1. Mg$_2$ZnO$_3$ (space group I4/mmm, #139), under biaxial strain of +1% in the (100) plane: MACE-MPA-0 (machine-learned potential) energy relative to the unstrained cell 2.011 meV/atom, mean in-plane stress, positive in tension 3.228 GPa
2. Cd6S2Se3Te (space group Cm), -1.6% biaxial strain in the (001) plane: Stillinger-Weber (force field) energy relative to the unstrained cell 4.692 meV/atom, mean in-plane stress, positive in tension -1.729 GPa
3. pentaniobium trisilicide (space group I4/mcm, #140), uniaxial strain ε = -1.5% along [100]: PET-OMAD-S (machine-learned potential) energy relative to the unstrained cell 3.263 meV/atom, uniaxial stress, positive in tension -4.420 GPa
4. Co$_3$Pt$_4$Cu$_5$ (space group P3m1, #156), uniaxial ε_[11$\bar{2}$0] = +1.5%, ε$_⊥$ = 0: EAM (force field) energy relative to the unstrained cell 1.988 meV/atom, uniaxial stress, positive in tension 3.267 GPa